{"compound": "amorphous W4Si", "method": "DFT-r2SCAN", "remark": "a learned potential made the glass", "harmonic heat capacity (500 K) [J/(g K)]": 0.159, "harmonic heat capacity (600 K) [J/(g K)]": 0.160}
{"compound": "amorphous iron-cobalt-phosphorus (54 at.% Fe, 23 at.% Co and 23 at.% P)", "method": "DFT-r2SCAN", "remark": "a learned potential made the glass", "harmonic heat capacity (500 K) [J/(g K)]": 0.472, "harmonic heat capacity (600 K) [J/(g K)]": 0.477}
{"compound": "amorphous Si62B22C10N6 at 2.080 g/cm³", "method": "r²SCAN+rVV10", "remark": "a learned potential made the glass", "harmonic heat capacity (500 K) [J/(g K)]": 0.980, "harmonic heat capacity (600 K) [J/(g K)]": 1.02}
{"compound": "amorphous iron-scandium-boron (64 at.% Fe, 7 at.% Sc and 29 at.% B)", "method": "DFT-r2SCAN", "remark": "a learned potential made the glass", "harmonic heat capacity (100 K) [J/(g K)]": 0.232, "harmonic heat capacity (150 K) [J/(g K)]": 0.343, "harmonic heat capacity (200 K) [J/(g K)]": 0.414, "harmonic heat capacity (250 K) [J/(g K)]": 0.461, "harmonic heat capacity (300 K) [J/(g K)]": 0.493, "harmonic heat capacity (400 K) [J/(g K)]": 0.531}
{"compound": "amorphous As20Te53S27", "method": "r²SCAN+rVV10", "remark": "a learned potential made the glass", "harmonic heat capacity (500 K) [J/(g K)]": 0.268, "harmonic heat capacity (600 K) [J/(g K)]": 0.270}
{"compound": "amorphous Sn42Mg30Zr20Zn8 oxide", "method": "r²SCAN+rVV10", "remark": "a learned potential made the glass", "harmonic heat capacity (100 K) [J/(g K)]": 0.180, "harmonic heat capacity (150 K) [J/(g K)]": 0.282, "harmonic heat capacity (200 K) [J/(g K)]": 0.362, "harmonic heat capacity (250 K) [J/(g K)]": 0.421, "harmonic heat capacity (300 K) [J/(g K)]": 0.464, "harmonic heat capacity (400 K) [J/(g K)]": 0.518}
{"compound": "amorphous Si39.2B3.4O5.2N52.2", "method": "r²SCAN+rVV10", "remark": "a learned potential made the glass", "harmonic heat capacity (100 K) [J/(g K)]": 0.162, "harmonic heat capacity (150 K) [J/(g K)]": 0.313, "harmonic heat capacity (200 K) [J/(g K)]": 0.457, "harmonic heat capacity (250 K) [J/(g K)]": 0.585, "harmonic heat capacity (300 K) [J/(g K)]": 0.695, "harmonic heat capacity (400 K) [J/(g K)]": 0.861}
{"compound": "amorphous Cu58Zr42", "method": "DFT-r2SCAN", "remark": "a learned potential made the glass", "harmonic heat capacity (500 K) [J/(g K)]": 0.326, "harmonic heat capacity (600 K) [J/(g K)]": 0.328}
{"compound": "amorphous Sn25.4Zn9.2Ga2.2O63.2", "method": "r²SCAN+rVV10", "remark": "a learned potential made the glass", "harmonic heat capacity (100 K) [J/(g K)]": 0.169, "harmonic heat capacity (150 K) [J/(g K)]": 0.251, "harmonic heat capacity (200 K) [J/(g K)]": 0.315, "harmonic heat capacity (250 K) [J/(g K)]": 0.363, "harmonic heat capacity (300 K) [J/(g K)]": 0.397, "harmonic heat capacity (400 K) [J/(g K)]": 0.442}
{"compound": "amorphous titanium-zirconium-nickel (47 at.% Ti, 27 at.% Zr and 26 at.% Ni)", "method": "DFT-r2SCAN", "remark": "a learned potential made the glass", "harmonic heat capacity (100 K) [J/(g K)]": 0.253, "harmonic heat capacity (150 K) [J/(g K)]": 0.320, "harmonic heat capacity (200 K) [J/(g K)]": 0.351, "harmonic heat capacity (250 K) [J/(g K)]": 0.367, "harmonic heat capacity (300 K) [J/(g K)]": 0.377, "harmonic heat capacity (400 K) [J/(g K)]": 0.386}
{"compound": "amorphous Cu3Zr", "method": "DFT-r2SCAN", "remark": "a learned potential made the glass; some cells are partly ordered", "harmonic heat capacity (500 K) [J/(g K)]": 0.347, "harmonic heat capacity (600 K) [J/(g K)]": 0.349}
{"compound": "amorphous Al18.9Si12.3Hf7.3O49.2N12.3", "method": "r²SCAN+rVV10", "remark": "a learned potential made the glass", "harmonic heat capacity (500 K) [J/(g K)]": 0.657, "harmonic heat capacity (600 K) [J/(g K)]": 0.693}
{"compound": "amorphous IZO (Zn:In = 54:46)", "method": "r²SCAN+rVV10", "remark": "a learned potential made the glass", "harmonic heat capacity (500 K) [J/(g K)]": 0.474, "harmonic heat capacity (600 K) [J/(g K)]": 0.486}
{"compound": "amorphous Hf17.2Ti6.1Ta5.8Zr3.2O67.6", "method": "r²SCAN+rVV10", "remark": "a learned potential made the glass", "harmonic heat capacity (100 K) [J/(g K)]": 0.132, "harmonic heat capacity (150 K) [J/(g K)]": 0.198, "harmonic heat capacity (200 K) [J/(g K)]": 0.251, "harmonic heat capacity (250 K) [J/(g K)]": 0.291, "harmonic heat capacity (300 K) [J/(g K)]": 0.320, "harmonic heat capacity (400 K) [J/(g K)]": 0.359}
{"compound": "amorphous Sn52Ga24Zn24 oxide", "method": "r²SCAN+rVV10", "remark": "a learned potential made the glass", "harmonic heat capacity (100 K) [J/(g K)]": 0.177, "harmonic heat capacity (150 K) [J/(g K)]": 0.262, "harmonic heat capacity (200 K) [J/(g K)]": 0.329, "harmonic heat capacity (250 K) [J/(g K)]": 0.379, "harmonic heat capacity (300 K) [J/(g K)]": 0.415, "harmonic heat capacity (400 K) [J/(g K)]": 0.462}
{"compound": "amorphous ZTO (Zn:Sn = 52:48)", "method": "r²SCAN+rVV10", "remark": "a learned potential made the glass", "harmonic heat capacity (100 K) [J/(g K)]": 0.187, "harmonic heat capacity (150 K) [J/(g K)]": 0.272, "harmonic heat capacity (200 K) [J/(g K)]": 0.337, "harmonic heat capacity (250 K) [J/(g K)]": 0.385, "harmonic heat capacity (300 K) [J/(g K)]": 0.419, "harmonic heat capacity (400 K) [J/(g K)]": 0.463}
{"compound": "amorphous Si28.1B4.3Al3.9La2.7O37.8N23.2", "method": "r²SCAN+rVV10", "remark": "a learned potential made the glass", "harmonic heat capacity (500 K) [J/(g K)]": 0.868, "harmonic heat capacity (600 K) [J/(g K)]": 0.928}
{"compound": "amorphous Ta19.1Al13.3O67.6", "method": "r²SCAN+rVV10", "remark": "a learned potential made the glass", "harmonic heat capacity (500 K) [J/(g K)]": 0.439, "harmonic heat capacity (600 K) [J/(g K)]": 0.458}
{"compound": "amorphous iron-zirconium-cobalt-phosphorus (72 at.% Fe, 13 at.% Zr, 6 at.% Co and 9 at.% P)", "method": "DFT-r2SCAN", "remark": "a learned potential made the glass", "harmonic heat capacity (100 K) [J/(g K)]": 0.235, "harmonic heat capacity (150 K) [J/(g K)]": 0.314, "harmonic heat capacity (200 K) [J/(g K)]": 0.355, "harmonic heat capacity (250 K) [J/(g K)]": 0.378, "harmonic heat capacity (300 K) [J/(g K)]": 0.391, "harmonic heat capacity (400 K) [J/(g K)]": 0.405}
{"compound": "amorphous Bi18.2Ti18.2O63.6", "method": "r²SCAN+rVV10", "remark": "a learned potential made the glass", "harmonic heat capacity (500 K) [J/(g K)]": 0.396, "harmonic heat capacity (600 K) [J/(g K)]": 0.408}
{"compound": "amorphous Hf90Al5Si5 oxynitride with 50% N", "method": "r²SCAN+rVV10", "remark": "a learned potential made the glass", "harmonic heat capacity (100 K) [J/(g K)]": 0.110, "harmonic heat capacity (150 K) [J/(g K)]": 0.159, "harmonic heat capacity (200 K) [J/(g K)]": 0.200, "harmonic heat capacity (250 K) [J/(g K)]": 0.231, "harmonic heat capacity (300 K) [J/(g K)]": 0.255, "harmonic heat capacity (400 K) [J/(g K)]": 0.286}
{"compound": "amorphous Sn20.7Ga8.7W4O66.6", "method": "r²SCAN+rVV10", "remark": "a learned potential made the glass", "harmonic heat capacity (100 K) [J/(g K)]": 0.158, "harmonic heat capacity (150 K) [J/(g K)]": 0.236, "harmonic heat capacity (200 K) [J/(g K)]": 0.298, "harmonic heat capacity (250 K) [J/(g K)]": 0.345, "harmonic heat capacity (300 K) [J/(g K)]": 0.380, "harmonic heat capacity (400 K) [J/(g K)]": 0.426}
{"compound": "amorphous Si69H31 at 1.891 g/cm³", "method": "r²SCAN+rVV10", "remark": "a learned potential made the glass", "harmonic heat capacity (500 K) [J/(g K)]": 1.02, "harmonic heat capacity (600 K) [J/(g K)]": 1.07}
{"compound": "amorphous arsenic-selenium-sulfur (39 at.% As, 55 at.% Se and 6 at.% S)", "method": "r²SCAN+rVV10", "remark": "a learned potential made the glass", "harmonic heat capacity (100 K) [J/(g K)]": 0.230, "harmonic heat capacity (150 K) [J/(g K)]": 0.275, "harmonic heat capacity (200 K) [J/(g K)]": 0.298, "harmonic heat capacity (250 K) [J/(g K)]": 0.310, "harmonic heat capacity (300 K) [J/(g K)]": 0.317, "harmonic heat capacity (400 K) [J/(g K)]": 0.324}